First-principles data

r2SCAN+SOC run on tetragonal Cu1 Ge1 Hf1 Si1 (P4/nmm, #129) finished: theoretical band gap = 0.00 eV